Calculated properties

| compound | symmetry | case | functional | remark | result |
|---|---|---|---|---|---|
| surface reaction Ni(CH3N(CH3)CH2CHN(CH3)CH3)Cl2* = NiCl2* + CH3N(CH3)CH2CHN(CH3)CH3* at Ni(111) | - | - | rev-vdW-DF2 | the barrier may be far too high, as the path may not begin at the reactant's lowest pose | dTS(Ni-N), breaking bond 3.06 angstrom; ν_imag of the transition state (magnitude, slab frozen) 60 cm-1; net QTAIM charge on the adsorbate in the transition state -0.65 e; zero-point energy correction to the forward activation energy -0.06 eV |
| low-density amorphous InGaZnO4 (4.75 g/cm³) | - | Zn atom (neighbours O at 1.93, 1.93 and 2.00 Å; H at 1.75 Å; nearest metal Ga at 2.85 Å; 1.75 Å from the defect) at an O vacancy holding one H (charge 0; as H on metal; the missing O was bonded to 3 In; nearest metals In at 1.8 Å, In at 2.0 Å, In at 2.2 Å, Zn at 3.1 Å and Zn at 3.3 Å) | HSE06 on r2SCAN geometries | not checked against measurements; a learned potential made the glass; it may ionize in a larger cell; the isotropic part lacks core polarization; this form is never the stable one in HSE06 | isotropic ⁶⁷Zn hyperfine coupling constant 59.5 MHz; ⁶⁷Zn hyperfine principal value (smallest in magnitude) 55.2 MHz; ⁶⁷Zn HFC tensor principal value of intermediate magnitude 55.3 MHz; principal value of A(⁶⁷Zn) with the largest magnitude 67.9 MHz |
| TiSi2 | Fddd, orthorhombic | random distribution of Re on the Ti sublattice, 2.9 defects per 100 lattice sites, i.e. 9% of the Ti sublattice | PBEsol | - | ρ_calc 4.69 g/cc; (V − V_perfect)/V_perfect at equal number of lattice sites (uncertainty ≥ 0.5 pp) -0.8 % |
| orthorhombic (Pca2_1) ZrO2(111) ferroelectric capacitor with Ru(0001) electrodes at zero bias | - | 6 cation planes thick, hcp Ru strained to fit the film, abrupt single-domain model, polarization counted from cubic fluorite, with 1/2 F added for each outermost cation at its top interface, polarized toward the top interface, at the interface that the polarization points toward | r2SCAN+rVV10 | not checked against measurements; the film became distorted at an interface; the film reconstructed here | distance between the film's outermost cation plane and the first electrode plane 3.13 angstrom; buckling Δz of the first electrode plane 0.20 angstrom; Bader charge per unit area of the electrode half nearer the interface 1.43 e/nm²; avg. Bader charge, outermost film F -0.77 e; avg. Bader charge, outermost film O -1.28 e; max. height of film F above the film's terminating cation layer 1.19 angstrom |
| β-Ga2O3 | C2/m, monoclinic | Zn atom occupying a Ga lattice site complexed with an Al atom occupying a Ga lattice site, charge +1, spin 1, on the Ga site with 4 O at a mean 1.84 Å and the Ga site with 6 O at a mean 2.00 Å, about C1 symmetry, nucleus: O with 3 Ga at 1.87 to 2.03 Å, 3.91 Å from the atom with the most spin | HSE06 | - | PAW-sphere p spin population of the atom 0.219 electrons |
| gaseous GaMe(dmae) | - | name: (2-dimethylaminoethoxo)(methyl)gallium | G0W0@ωB97X-D3(BJ)//ωB97X-D3(BJ) | not checked against measurements | binding energy of the occupied level numbered 13 from the HOMO, degenerate sets counted once 13.5 eV; binding energy of the occupied level numbered 14 from the HOMO, degenerate sets counted once 14.0 eV; binding energy of the occupied level numbered 15 from the HOMO, degenerate sets counted once 14.3 eV; binding energy of the occupied level numbered 16 from the HOMO, degenerate sets counted once 14.8 eV; binding energy of the occupied level numbered 17 from the HOMO, degenerate sets counted once 14.9 eV; binding energy of the occupied level numbered 18 from the HOMO, degenerate sets counted once 15.4 eV |
| interstitial H in amorphous In2O3 (in cells of 150 atoms) | - | - | DD-PBE0 | a learned potential made the glass; not checked against measurements | σ(Em,min) over sites, proton hop to another O, q = +1 0.25 eV |
| ZrO2 (polar orthorhombic, No. 29) doped with Sr and W on 6.25% and 6.25% of the cation sites respectively | - | 0 GPa, Zr28Sr2W2O64 quasirandom supercell, single configuration | PBEsol | not checked against measurements | a 5.271 angstrom; lattice parameter b 5.080 angstrom; c-axis lattice constant 5.102 angstrom |
| wurtzite ZnO with Co on 25% of the cation sites | - | stress-free, one quasi-random Zn36Co12O48 cell | HSE06 | not checked against measurements; an electronic state is unsure | a 3.254 angstrom; c-axis lattice constant 5.219 angstrom |
| NH3 adsorbed on Rh(111) precovered with 11.9 F per nm² | - | 1.01 nm² cell | rev-vdW-DF2 | this method missed its lab check on clean surfaces | binding energy to the surface (negative if bound) -2.35 eV; shift in adsorption energy vs. the clean surface (positive if weaker) -1.22 eV |
| gas-phase oxidative addition Rh(EtCp)(CO) + HI → RhH(EtCp)I(CO) | - | - | PBE0-D3(BJ)//ωB97X-D3(BJ) | the same calculation in ωB97M-V missed its lab check on transition metals' reaction enthalpies | reaction enthalpy ΔHr (298 K) -221.6 kJ/mol |
| Al-substituted ZnO in the rocksalt structure (cation-site occupancy: 4.17% Al, 2.08% compensating vacancies) | - | 0 GPa, Zn45Al2O48 quasirandom supercell, single configuration | HSE06 on r2SCAN+rVV10 geometries | this method missed its lab check | theoretical electronic band gap (counting any defect levels) 2.87 eV |